First-principles data

Al3B2P4As (Cm), (010) surface, 3.6 Å film
functional: DFT-PBEsol
ionization potential: 5.58 eV

GaP (P42/mnm), (001) facet, 7.7 Å slab
functional: DFT (LDA)
ionization potential: 5.72 eV
observed: GaP (F-43m): ionisation energy = 6 eV (approximate)

Si (P21/m), (001) facet, H-terminated 15.7 Å slab
functional: DFT-HSE06
ionization potential: 4.58 eV

antifluorite K2Po, (111) facet, 19.1 Å slab
functional: DFT-r2SCAN
ionization potential: 3.60 eV